| Formula | Symmetry | System | Theory | Remark | Formation energy [eV] |
|---|---|---|---|---|---|
| MoGaO4 | I4_1md | H_i (q = 0) defect, 36-site supercell, all Δμ = 0 relative to the elemental phases | HSE06 | doubtful: it includes the strain energy of another functional's geometry | -0.3 |
| La2Au4GaSi3 | P-4m2 | V_Au (q = 0) defect (site 3 of 3), 30-site supercell, all Δμ = 0 relative to the elemental phases | TM | doubtful: it includes the strain energy of another functional's geometry | 1.7 |